First-principles data

- amorphous Al2O3 with 7.2 OH per nm², surface O atom (bonded to 3 Al; accepting an H bond from O; 2.9 Å below the adsorbate-free surface's top heavy atom) beside intact adsorbed GaMe3, coverage 0.90 per nm²: r2SCAN+rVV10 (remark: one small patch, and a learned potential made the glass; the surface is metastable, as it has a lower form; a bond of the surface opens) shortest bond length O-Al 1.78 Å, longest bond length O-Al 1.95 Å, hydrogen-bond length from H to its acceptor (accepted from O) 1.61 Å